HfS₂(0001) surface (space group P6₃/mmc, no. 194)
functional: r2SCAN+rVV10
surface energy: 0.15 J/m²

Li3NiIr5Zn (space group Cm), (100) surface, no spin
functional: DFT-PBEsol
surface energy: 1.69 J/m²

Li₃InP₂(110) surface (space group I-42d, no. 122)
functional: DFT-r2SCAN
surface energy: 0.71 J/m²

LiTi₂N₃(110) surface (space group Cmcm, no. 63)
functional: DFT-r2SCAN
surface energy: 1.35 J/m²

NbW₂(103) surface (space group I4/mmm, no. 139)
functional: DFT-r2SCAN
surface energy: 3.14 J/m²

Tl3InSb2Te2Se4 (space group C2/m), (20-1) surface
functional: DFT-r2SCAN
surface energy: 0.16 J/m²

NaHf₃Pt₃CuSn₂Sb₂(0001) surface (space group R3m, no. 160)
functional: DFT-r2SCAN
remark: may be polar
surface energy: 0.64 J/m²

Ba3Sb2 (space group Fddd), (111) surface
functional: DFT-r2SCAN
surface energy: 0.42 J/m²

YAu8Sc7S16 (space group R-3m), (11-20) surface
functional: DFT-r2SCAN
surface energy: 0.59 J/m²

GaAlTiO5 (space group Amm2), (011) surface
functional: DFT-r2SCAN
surface energy: 1.16 J/m²

Cs₂GeTe₃(31-2) surface (space group C2/m, no. 12)
functional: r2SCAN+rVV10
surface energy: 0.24 J/m²

ScTaB₄(110) surface (space group Pbam, no. 55)
functional: DFT-r2SCAN
surface energy: 2.74 J/m²

TlS(111) surface (space group Fm-3m, no. 225)
functional: DFT-PBEsol
surface energy: 0.24 J/m²

DyZrB4 (space group P6/mmm), (10-13) surface
functional: DFT-r2SCAN
surface energy: 2.65 J/m²

BiPtO (space group P4/nmm), (112) surface
functional: DFT-r2SCAN
surface energy: 0.34 J/m²

Sc₂SeS(10-11) surface (space group P-6m2, no. 187)
functional: DFT-r2SCAN
surface energy: 1.03 J/m²

BaW₆Br₃Cl₁₁(101) surface (space group P1, no. 1)
functional: DFT-r2SCAN
surface energy: 0.12 J/m²

Ca3Mg6Ge2Si3 (space group P63/m), (10-12) surface
functional: DFT-r2SCAN
surface energy: 0.96 J/m²

Ag₂CuTaS₄(100) surface (space group P-42m, no. 111)
functional: DFT-r2SCAN
remark: may be polar
surface energy: 0.55 J/m²

Rb₂CdGeS₄(101) surface (space group Pca2₁, no. 29)
functional: r2SCAN+rVV10
remark: perhaps lowered by a distortion
surface energy: 0.46 J/m²

Ca₂Te₇O₁₆(20-1) surface (space group C2, no. 5)
functional: DFT-r2SCAN
surface energy: 0.35 J/m²

Y₄Si₃(100) surface (space group I-43d, no. 220)
functional: DFT-r2SCAN
surface energy: 1.29 J/m²

CsTaI₆(21-1) surface (space group C2/c, no. 15)
functional: r2SCAN+rVV10
surface energy: 0.19 J/m²

TaBeB (space group C2/m), (201) surface
functional: DFT-r2SCAN
surface energy: 3.52 J/m²

G-type Nd₂Si₂O₇(102) surface
functional: DFT-r2SCAN
surface energy: 1.09 J/m²

YSi₃(100) surface (space group I4/mmm, no. 139)
functional: DFT-r2SCAN
surface energy: 0.79 J/m²

Rb6ZnTl6Ge6 (space group R-3), (01-12) surface
functional: DFT-PBEsol
remark: perhaps lowered by a distortion
surface energy: 0.22 J/m²

Ta₂As(001) surface (space group P4/nmm, no. 129)
functional: r2SCAN+rVV10
surface energy: 0.45 J/m²

InGe₂As(101) surface (space group Pmn2₁, no. 31)
functional: r2SCAN+rVV10
surface energy: 0.94 J/m²

Si₃As₄O₁₂(001) surface (space group C2, no. 5)
functional: r2SCAN+rVV10
surface energy: 0.31 J/m²

Cu₂Ta₄O₁₁(100) surface (space group C222₁, no. 20)
functional: r2SCAN+U
surface energy: 0.99 J/m²

Ca₃LaTi₄N₈(021) surface (space group Cmm2, no. 35)
functional: DFT-r2SCAN
surface energy: 1.32 J/m²